Simulation summary

| Crystal | Symmetry | System | Functional | E_vac − E_F [eV] |
|---|---|---|---|---|
| Pt₃AlO₂(101̄0) | #164 | - | r²SCAN | 5.3 |
| Zr₄Sb₃(110) | #220 | - | r²SCAN | 3.2 |
| Fe13Si2 | P-1 | (113) surface | r²SCAN | 4.7 |
| Nb₄BeSi(332) | #124 | - | r²SCAN | 4.2 |
| ZrWN₂(111) | #62 | - | r²SCAN | 3.7 |
| MnFe₃PtB₄(110) | #105 | - | r²SCAN | 4.9 |
| CuMnS₄(001) | #14 | - | r²SCAN | 5.1 |
| Ti2Co2In | P4/mbm | (201) surface | r²SCAN | 4.1 |
| CoPd₅Si₂(101) | #11 | - | r²SCAN | 4.6 |
| NaLiHgGe(001) | #11 | - | r2SCAN+rVV10 | 3.6 |
| YPtSn(210) | #62 | - | r²SCAN | 3.7 |
| VAs | P63/mmc | (111) surface | r2SCAN+rVV10 | 4.8 |
| Cr₂FeP₃(111̄) | #14 | - | r²SCAN | 5.0 |
| TiMnH(113) | #123 | - | r²SCAN | 3.5 |
| Th₂Co₂In(110) | #127 | non-spin-polarized | r²SCAN | 3.6 |
| Ti4MnIn2Ga | Pmmm | (010) surface | r²SCAN | 4.1 |
| W₄Tc(011̄5) | #166 | - | r²SCAN | 4.9 |
| La2Th3 | I4/mmm | (105) surface | r2SCAN+rVV10 | 3.6 |
| Fe₂ZnAl₃(101) | #98 | - | r²SCAN | 4.0 |
| YMgCu₄(100) | #65 | - | r²SCAN | 3.7 |
| CrTh2N4 | I4/mmm | (103) surface, no spin | GGA-PBEsol | 4.2 |
| FeTe₂(210) | #205 | - | r2SCAN+rVV10 | 5.0 |
| BaCrS₂(111) | #129 | - | r²SCAN | 3.1 |
| Hf₂Mn₃Al(112̄3) | #166 | - | r²SCAN | 4.0 |